DFT results

Crystal & Symmetry & Case & Functional & Result \\
\hline
Ga$_{2}$NAs & Pmn2$_{1}$ & (100) surface plane, t$_{film}$ = 3.6 Å & PET-OMat-S (machine-learned potential) & surface energy per unit area 0.36 J m⁻² \\
CsRbPtI$_{6}$ & F-43m & - & DFT (PBE) & Cs$_{2}$PtI$_{6}$–Rb$_{2}$PtI$_{6}$ mixing energy (Fm-3m endmembers as reference) 1.089 meV/atom \\